In₄As₃P strained by +0.5%; DFT (PBEsol); energy above the binaries 4.3 meV per atom
PbCu₂O₂ (C2/c), (021) surface; HSE06, with the vacuum from r2SCAN+rVV10; ionisation energy by HSE06 4.88 eV; electron affinity by HSE06 at the most stable face 3.40 eV
Ba₃PN (Pnma), (103) surface; r2SCAN+rVV10; surface energy 0.63 J/m²
Ba₂PdF₆ (Cmce); hybrid DFT (HSE06); calculated band gap 3.92 eV
TiMoN₂ (R-3m), (11-26) surface; r2SCAN+rVV10 (remark: perhaps lowered by a distortion); surface energy 1.78 J/m²
RbMgCl₃ (P6₃/mmc); r2SCAN+rVV10; density 2.79 g/cm³; energy above competing phases 5 meV/atom; cohesive energy 3.62 eV/atom; vs observed: RbMgCl3 (6H, P63/mmc): density 2.77 g/cm³ (single crystal)
LiLu₂Ru (Fm-3m), (100) surface; DFT (r2SCAN); surface energy 1.13 J/m²
ZrCu₂P₂ (P-3m1), (01-12) surface; r2SCAN+rVV10; surface energy 1.12 J/m²
MgO: MgO with 2 B and 1 N added, and 1 Mg and 1 O removed, in charge state +1, structure 0b2615; DFT (r2SCAN); energy from the start -0.67 eV
TlLaOF2 (R-3m); vdW-DF-cx; formation energy -3.02 eV per atom
rock-salt ScBi; r2SCAN+rVV10; volume 26.8 Å³ per atom
Au₂ZrAl (Fm-3m), face: (1 1 1); a learned potential, on slabs that it relaxed and DFT didn't; mean surface energy of the equilibrium shape, from slabs that a learned potential relaxed and DFT didn't 1.65 J/m²; share of the equilibrium shape on its main form of face, from slabs that a learned potential relaxed and DFT didn't 31 %; flatness of the equilibrium shape, from slabs that a learned potential relaxed and DFT didn't 1; elongation of the equilibrium shape, from slabs that a learned potential relaxed and DFT didn't 1; sphericity of the equilibrium shape, from slabs that a learned potential relaxed and DFT didn't 0.98; share of the equilibrium shape on {111}, from slabs that a learned potential relaxed and DFT didn't 10 %
CsLi₂VO₄ (Imm2); DFT (r2SCAN); calculated band gap 4.16 eV
K₇Bi₉O₂₄ (Pm); DFT (r2SCAN); formation energy -1.26 eV per atom
Sr2CaTeO6 (R-3); DFT (r2SCAN); magnetic moment 0.00 μB per atom
Ca2Ti2O5Cl2 (I4/mmm); rev-vdW-DF2; magnetic moment 0.00 μB per atom
ordered Mg₀.₅Zn₀.₅O (P3₁21); DD-r2SCANH with spin-orbit coupling; excess of the least direct gap over the band gap by DD-r2SCANH 0.51 eV
LiY₂Ru (Fm-3m), (110) surface; r2SCAN+rVV10; work function 3.46 eV
α-PbO2-type SnO₂ (Pbcn); DFT (r2SCAN); formation energy -1.85 eV per atom; vs observed: SnO2 (tetragonal, P42/mnm): formation enthalpy -577.6 kJ/mol (298.15 K)
C: diamond with 1 C and 3 H added, in charge state +1, structure 697ca6; PBEsol; energy from the start -2.68 eV
Hf₂Ge₃Te (Cmcm); DFT (r2SCAN); formation energy -0.62 eV per atom
half-Heusler YPdSb, (100) surface; r2SCAN+rVV10; work function 3.56 eV
Hf₂MoPd (Fm-3m), (111) surface; r2SCAN+rVV10; surface energy 2.67 J/m²
LuZrF₇ (P-1); DFT (r2SCAN); calculated least direct gap 6.35 eV